Computed values

* the gas-phase dissociative ionization e⁻ + VO(NH2) → VO⁺ + NH2 + 2 e⁻: CCSD(T)//ωB97X-D3(BJ) (remark: not checked against measurements; some of this molecule's thresholds have a large triples correction) thermochemical onset at 0 K 10.68 eV
* 4-methylamino-3-penten-2-one adsorbed on bare Cu(111), non-dissociative adsorption, θ = 1.14 nm⁻²: r2SCAN+rVV10 min. d(O–Cu), adsorbate O to surface Cu 2.13 Å, largest change in C-O bond length on adsorption 0.025 Å, largest C-C bond length change, adsorbed minus free molecule -0.012 Å